First-principles data

monoclinic HfO2 (P21/c), W on Hf's site, net spin 2 μB at charge -2 and 1 μB at charge -3, in a metastable form at charge -3 by DD-r2SCAN (remark: one charge is never the lowest (negative U); the same atoms are lower as another defect; the host also self-traps holes; such values missed their lab check) => PL FWHM (0 K, hole capture, initial charge -3) 0.48 eV
GaN (gallium nitride), fluorine–vacancy defect pair (F$_{N}$–Vac$_{Ga}$), spin magnetic moments of 1 and 2 μB in charge states +2 and +1, respectively by DD-r2SCAN (remark: the spin is unsure; may be a broken-symmetry spin state; such values missed their lab check) => emission FWHM at 0 K for electron capture in charge state +2 0.32 eV
InGaZnO4 (P2/m), Mn on Ga's site, with its cations ordered, net spin 4 μB at charge 0 and 5 μB at charge -1 by DD-r2SCAN (remark: such values missed their lab check) => PL FWHM (0 K, hole capture, initial charge -1) 0.56 eV
α-Al$_{2}$O$_{3}$ (No. 167), carbon interstitial (C$_{i}$), spin magnetic moments of 1 and 0 μB in charge states -1 and -2, respectively by r²SCAN (remark: such values missed their lab check) => PL FWHM (0 K, hole capture, initial charge -2) 0.68 eV
AlN (aluminum nitride), zinc atom occupying an aluminum lattice site (Zn$_{Al}$), spin magnetic moments of 2 and 1 μB in charge states +1 and 0, respectively by HISS (remark: such values missed their lab check) => emission FWHM at 0 K for electron capture in charge state +1 0.53 eV
zinc-blende GaP (F-43m), Au on Ga's site, net spin 1 μB at charge -1 and 0 μB at charge -2 by r²SCAN (remark: such values missed their lab check) => emission FWHM at 0 K for electron capture in charge state -1 0.12 eV, PL FWHM (0 K, hole capture, initial charge -2) 0.12 eV
4H-SiC (P63mc), Ti on Si's site next to a vacancy of C, on the hexagonal site of C and the quasi-cubic site of Si, net spin 1 μB at charge -1 and 0 μB at charge -2 by HISS (remark: such values missed their lab check) => PL FWHM (0 K, hole capture, initial charge -2) 0.41 eV
beta-Si$_{3}$N$_{4}$ (No. 176), niobium atom occupying a silicon lattice site (Nb$_{Si}$), spin magnetic moments of 2 and 1 μB in charge states -1 and -2, respectively by DD-r2SCAN (remark: such values missed their lab check) => PL FWHM (0 K, hole capture, initial charge -2) 0.65 eV
alpha-quartz SiO2 (P3221), interstitial Au, net spin 0 μB at charge +1 and 1 μB at charge 0 by HISS (remark: one charge is never the lowest (negative U); such values missed their lab check) => emission FWHM at 0 K for electron capture in charge state +1 0.59 eV, PL FWHM (0 K, hole capture, initial charge 0) 0.56 eV
hexagonal La$_{2}$O$_{3}$ (No. 164), manganese atom occupying a lanthanum lattice site (Mn$_{La}$), spin magnetic moments of 2 and 1 μB in charge states +4 and +3, respectively by DD-r2SCAN (remark: the spin is unsure; may be a broken-symmetry spin state; such values missed their lab check) => emission FWHM at 0 K for electron capture in charge state +4 0.46 eV
Si, calcium interstitial (Ca$_{i}$), spin magnetic moments of 1 and 2 μB in charge states +1 and 0, respectively by HSE06 (remark: the spin is unsure; depends on the cell's size; such values missed their lab check) => PL FWHM (0 K, hole capture, initial charge 0) 0.05 eV
monoclinic ZrO$_{2}$, tellurium atom occupying an oxygen lattice site (Te$_{O}$), 4-fold Zr-coordinated O site, mean distance 2.21 Å, total magnetic moment 1 μB for q = +5 and 0 μB for q = +4, metastable configuration for q = +4 by HISS (remark: it has rearranged away from the named sites; one charge is never the lowest (negative U); an unsure charge correction; such values missed their lab check) => emission FWHM at 0 K for electron capture in charge state +5 0.46 eV
zinc-blende SiGe, vanadium interstitial, ordered-alloy cell, N↑ − N↓ equivalent to 3 μB with defect charge +2 and 4 μB with defect charge +1 by HISS (remark: such values missed their lab check) => emission FWHM at 0 K for electron capture in charge state +2 0.05 eV, PL FWHM (0 K, hole capture, initial charge +1) 0.05 eV
hafnon (HfSiO$_{4}$), silicon vacancy defect (Vac$_{Si}$), M$_{tot}$ = 1 μ_B at q = -3, M$_{tot}$ = 0 μ_B at q = -4, metastable state at q = -3 by DD-r2SCAN (remark: one charge is never the lowest (negative U); an unsure charge correction; such values missed their lab check) => emission FWHM at 0 K for electron capture in charge state -3 0.60 eV
Ge, vacancy–hydrogen defect pair (Vac$_{Ge}$–H$_{i}$), spin magnetic moments of 1 and 0 μB in charge states 0 and -1, respectively by HISS (remark: the spin is unsure; a lower electronic state was found; such values missed their lab check) => emission FWHM at 0 K for electron capture in charge state 0 0.10 eV, PL FWHM (0 K, hole capture, initial charge -1) 0.10 eV